Simulation summary

We ran PET-OMAD-S (machine-learned potential) on Mg₆ZnO₇ in #139 and found that its cell volume per atom is 9.4 Å³/atom.